With rMS-RPBEl, we obtain for ordered Mg₀.₇₅Hg₀.₂₅O (space group P3m1, no. 156) an electron effective mass m* of 0.27 m0.
Calculations on Cu₂SnS₃ (dicopper tin trisulfide) (space group Imm2, no. 44) with r²SCAN+SOC (remark: doubtful: it includes the strain energy of another functional's geometry) yield a ΔEf of -0.44 eV atom⁻¹. When Cu2SnS3 (phase not stated) is measured, the formation enthalpy is -263.79 kJ/mol (298 K, from measured reaction enthalpy plus reference data).
Calculations on BaSiCl6 (space group Fm-3m) with GGA-PBEsol yield an electron effective mass m* of 0.56 m0.
With MACE-MPA-0 (machine-learned potential), we obtain for K₂H₂Te (space group C2/c, no. 15) a K0 of 13 GPa.
Calculations on SrLaZn₂Sb₂ (space group P3̄m1, no. 164) (on the lattice of SrLaCu2Sb2) with r²SCAN yield a DOS near EF (about ±0.2 eV) of 0.524 states/eV per atom, an unscreened plasma energy averaged over polarisation directions of 3.342 eV, an ab-plane unscreened plasma frequency of 3.349 eV, a direction-averaged ρλ of 21.31 10⁻¹⁶ Ω m² and a ρλ perpendicular to the c-axis of 22.36 10⁻¹⁶ Ω m².
Calculations on MoNi₂Ga (space group P4/mmm, no. 123) with BEEF-vdW (remark: without LO-TO splitting) yield a maximum zone-center phonon frequency (no LO-TO splitting) of 238 cm⁻¹.
With HSE, we obtain for Ti2PtAu (space group Cmmm) a DOS near EF (about ±0.2 eV) of 0.797 states/eV per atom and a Fermi-surface average of vF of 4.576 10⁵ m/s.
Calculations on AlAu2Cu9 (space group P-3m1) with r²SCAN yield a DOS near EF (about ±0.4 eV) of 0.304 states/eV per atom.
Calculations on Mn₃AsTe₄ (space group I4̄2m, no. 121) with r²SCAN (remark: not the ground state) yield a lowest zone-center optical phonon frequency (negative if imaginary) of -250.5 cm⁻¹.
With r²SCAN+SOC, we obtain for YRuIrSi₂ (space group I4̄m2, no. 119) a DOS near EF (about ±0.2 eV) of 0.309 states/eV per atom.
With PET-MAD-S 1.6 (machine-learned potential), we obtain for TiVSi2C4 (space group Pm) a ΔEf of -0.17 eV atom⁻¹.
Calculations on TiRuCoGa (space group F-43m) (at 2 GPa) with GGA-PBEsol yield a lowest zone-center optical phonon frequency (negative if imaginary) of 232.2 cm⁻¹.
Calculations on ordered AuSn₀.₇₅Ge₀.₂₅As (space group P1, no. 1) with GGA-PBEsol yield a cell volume per atom of 23.5 A^3/atom.
With MACE-MPA-0 (machine-learned potential), we obtain for RuIr₂Ag (space group P3m1, no. 156) a single-crystal elastic constant C44 of 59.90 GPa, a polycrystalline Poisson's ratio ν (Hill average) of 0.321, a longitudinal acoustic velocity (polycrystalline average) of 4.709 km s⁻¹, a shear sound speed (polycrystalline) of 2.416 km s⁻¹ and a Debye temperature from elastic wave velocities of 326.8 K.
With AM05+U, we obtain for Sc₂NbVO₇ (space group Cm, no. 8) a magnetic moment of 0.18 μB/atom.
With PET-OMAD-S (machine-learned potential), we obtain for MgV₂S₄O₂ (space group Cm, no. 8) (remark: doubtful: the cell and its end members may not have kept one structure) a mixing enthalpy with respect to C2/m MgV₂O₆ and C2/m MgV₂S₆ of 64.78 meV per atom.